DFT results

Nb5Hf in C2/m (lattice parameters set to Nb5V values) was studied in r²SCAN (remark: without LO-TO splitting), where its top zone-centre optical mode equals 217 cm⁻¹.
Within r²SCAN, Ti2CB in P-3m1 is found to have a basal-plane ρ_e-ph at 300 K of 10.74 μΩ cm, a c-axis electron-phonon resistivity at 300 K of 30.51 μΩ cm, a λ_ep of 0.312 and an electron mean free path (EMFP) at 300 K of 10.89 nm.
Within HSE, CaMg2PAs in P3m1 is found to have a volume per atom of 22.4 Å3/atom.
Within r²SCAN, LaAg2Ga2 in I4/mmm is found to have a formation energy per atom of -0.46 eV per atom.
BaSrCuAg in F-43m was studied in GGA-PBEsol, where its B_0 equals 31 GPa.
GaAlN2 in R3m (at a pressure of 4 GPa) was studied in N12, where its theoretical electronic band gap equals 3.14 eV.
Within HSE, La2PdCu in Amm2 is found to have a mean density of states in a window of roughly ±0.2 eV centred on E_F of 0.772 states/eV per atom and a mean Fermi speed of 3.774 10⁵ m/s.
NiCu3Ag2 in P-3m1 (+2% uniaxial strain along [0001]) was studied in GGA-PBEsol, where its volume per atom equals 13.2 Å3/atom.
Within TM, MoRu in Pmmn is found to have a formation energy per atom of 0.13 eV per atom.
Within HSE, Ti2Pt2GeSi in R3m is found to have a theoretical minimum vertical band gap of 2.049 eV.
K2HgCl4 in C2/m was studied in PET-OMat-S+D3(BJ) (machine-learned potential), where its B_0 equals 17 GPa.
AgTaCl6 in R-3 ((0001) biaxial strain, ε = -0.75%) was studied in RS-DDH+SOC, where its theoretical minimum vertical band gap equals 4.033 eV.